Within r2SCAN, cubic perovskite CsHgF3 (#221) is found to have a mean Bader charge on cesium atoms of 0.92 e, a mean Bader charge on mercury atoms of 1.32 e and a mean Bader charge on fluorine atoms of -0.75 e.
Within r2SCAN+rVV10, Ag2CuAlTe4 (#82) is found to have a reflectivity for light of wavelength 450 nm of 17 %, a reflectivity for light of wavelength 550 nm of 6 %, a reflectivity for light of wavelength 633 nm of 7 % and a reflectivity for light of wavelength 650 nm of 13 %.
La2Ni3Sb4 (#115) was studied in r2SCAN, where its N(EF) equals 0.44 per eV per atom.
Nb2FeCoIr2Zn2 (#115) was studied in r2SCAN, where its atomic volume equals 14 Å3/atom.